Simulation summary

With r2SCAN+rVV10, we obtain for monolayer Bi2Te3 on Tl(0001) a unrelaxed work of separation of 0.471 J/m², a spacing of 3.09 Å, a work function of the contact of 3.61 eV and a change of vacuum level on adding the sheet of 0.583 eV. With r2SCAN+rVV10 with HSE06 band edges, we obtain for Cmc21 Gd3GaO6(110) on P42/mnm TiO2(101) (remark: 4f levels left out) a valence offset (film less substrate) of -0.0892 eV and a conduction offset (film less substrate) of 1.86 eV.